DFT results

With HSEsol, we obtain for LiMgBN<sub>2</sub> [I-4m2] a calculated lowest direct bandgap of 4.582 eV, a hole effective mass (harmonic mean over directions) of 1.083 m₀, a G<sub>Hill</sub> of 26.72 GPa, a Young's modulus (Voigt–Reuss–Hill average) of 72.97 GPa, a C<sub>11</sub> of 124.4 GPa and a C<sub>12</sub> of 56.79 GPa. Calculations on Sc<sub>2</sub>TeS [P4/mmm] (cell parameters taken from Sc<sub>2</sub>TeSe) with PBEsol yield a C<sub>13</sub> of 17.41 GPa, a C<sub>33</sub> of 165.6 GPa, a C<sub>44</sub> of 17.16 GPa, a Poisson's ratio (Voigt–Reuss–Hill average) of 0.287, a longitudinal acoustic velocity (polycrystalline average) of 4.862 km/s and a v<sub>t</sub> (polycrystal) of 2.656 km/s. Calculations on BaAu<sub>2</sub> [Imma] (cell parameters taken from BaHg<sub>2</sub>) with PET-OMat-S (machine-learned potential) yield a G<sub>Hill</sub> of 9.04 GPa, a Young's modulus (Voigt–Reuss–Hill average) of 23.46 GPa, a Poisson's ratio (Voigt–Reuss–Hill average) of 0.298, a longitudinal acoustic velocity (polycrystalline average) of 1.885 km/s, a v<sub>t</sub> (polycrystal) of 1.011 km/s and a Θ<sub>D</sub> (elastic) of 104.5 K. Calculations on Ag<sub>9</sub>NTe<sub>3</sub> [Pm-3m] with BEEF-vdW yield a DOS near E<sub>F</sub> (about ±0.4 eV) of 0.245 states/eV per atom, a G<sub>Hill</sub> of 8.25 GPa, a Young's modulus (Voigt–Reuss–Hill average) of 23.52 GPa, a C<sub>11</sub> of 58.70 GPa, a C<sub>12</sub> of 50.16 GPa and a C<sub>44</sub> of 12.79 GPa.